Within r2SCAN meta-GGA, zinc at the symmetric [1-10] tilt boundary Σ3 (112) of fcc iridium (on Ir sites, solute coverage 2.76 atoms/nm²) is found to have a shortest Zn-Ir contact of 2.67 Å, a q_Bader(Zn solute) of 0.71 e and a change in grain boundary normal expansion with respect to the clean boundary of -0.02 Å.